Computed values

When AgMg2ScS4 (Cmmm) is calculated with r²SCAN+rVV10, the theoretical density is 3.72 g/cm^3, the energy above the convex hull of competing phases is 30 meV per atom and the cohesive energy per atom is 4.45 eV per atom.
We ran r²SCAN on TmAcSc2O6 (Pmc21) (remark: 4f moments left out) and found that its magnetic moment is 0.00 μB/atom.
When VWO4 (P-1) is calculated with r²SCAN+U, the magnetic moment is 0.00 μB/atom.
We ran r²SCAN on SrC3H (P-3m1) and found that its volume per atom is 13.0 A^3/atom.
When Li2VO3 (Cc) is calculated with r²SCAN+U, the G-modulus is 92 GPa and the Young's modulus E is 217 GPa.
When LaOSe (I41/acd) (temperature: 900, bands: hse06, carriers: electrons, doping: 19) is calculated with AMSET without the carriers' screening of phonons (r²SCAN's bands fitted to HSE06's, with spin-orbit coupling), the polar optical phonon scattering rate of electrons in the pure crystal at 900 K is 452.7 per ps, the thermoelectric power from AMSET for 10¹⁹ electrons/cm³ at 900 K is -592 μV K⁻¹ and the ratio of the maximum n-type power factor along the best axis to the worst-axis power factor at the same carrier concentration (AMSET, 900 K) is 1000.
We ran r²SCAN+rVV10 on CoSc3O6 (R-3) and found that its formation enthalpy is -3.26 eV per atom.
We ran r²SCAN+rVV10 on Tl3AsSe3 (P213) and found that its G-modulus is 9 GPa and its Young's modulus E is 24 GPa.